Calculated properties

r2SCAN molecular dynamics gives the recoil ejection of Mo from the surface of clean Mo(110) surface after addition of 7.2 H/nm² (kick along the outward normal to Mo, 10 Mo-Mo and 2 Mo-H bonds to the surface, 1.11 Å below the highest atom, 0.84 nm² cell at 0 K, one trajectory at 8.211 eV recoil) a height of the Mo atom above its initial position at 139.39 fs of 3.53 angstrom and a height of the Mo atom above its initial position at 178.99 fs of 4.00 angstrom.